Formula	Case	Theory	Remark	Result
amorphous HfO₂ film on amorphous SiO₂	interstitial H (charge +1; 5.7 Å into the amorphous SiO2 from the interface; nearest its centre are H at 0.0 Å, O at 1.0 Å and O at 1.9 Å) in a stack	PBEsol on HSE06 geometries	atoms' shifts narrowly missed their lab check; one small model of the interface	initial-state O 1s binding-energy shift caused by the defect (one atom 3.4 Å from the defect's centre) 1.07 eV
amorphous HfO₂ layer between (001)-oriented TiN electrodes with an additional 5.2 oxygen atoms per square nanometre	interstitial N (1.2 Å outside the electrode's outer plane; nearest its centre are N at 0.0 Å, N at 1.4 Å and Ti at 2.0 Å) in a stack	PBEsol on r2SCAN geometries	atoms' shifts narrowly missed their lab check; one small model of the interface; the stack has a lower, rebuilt form; includes a wider rearrangement of the stack	initial-state O 1s binding-energy shift caused by the defect (one atom 3.2 Å from the defect's centre) -0.13 eV; initial-state Ti 2p binding-energy shift caused by the defect (one atom 3.3 Å from the defect's centre) 0.11 eV; initial-state N 1s binding-energy shift caused by the defect (one atom 3.6 Å from the defect's centre) -0.32 eV
4H-SiC with SiO₂ films on its polar faces (model 3)	Si dangling bond (backed by three C) with added F (charge 0; 0.1 Å into the amorphous SiO2 from the interface at the Si face (0001) of 4H-SiC; nearest its centre are F at 0.8 Å, Si at 0.8 Å and C at 2.2 Å) in a stack	PBEsol on HSE06 geometries	atoms' shifts narrowly missed their lab check; one small model of the interface	initial-state O 1s binding-energy shift caused by the defect (one atom 3.8 Å from the defect's centre) -0.06 eV
Si(001)–SiO₂ interface model 3	interstitial H (charge -1; 4.5 Å into the amorphous SiO2 from the interface; nearest its centre are H at 0.0 Å, Si at 1.5 Å and O at 2.3 Å) in a stack	PBEsol on HSE06 geometries	atoms' shifts narrowly missed their lab check; one small model of the interface	initial-state O 1s binding-energy shift caused by the defect (one atom 3.7 Å from the defect's centre) -0.39 eV; initial-state Si 2p binding-energy shift caused by the defect (one atom 3.7 Å from the defect's centre) -0.39 eV; initial-state Si 2p binding-energy shift caused by the defect (one atom 3.8 Å from the defect's centre) -0.52 eV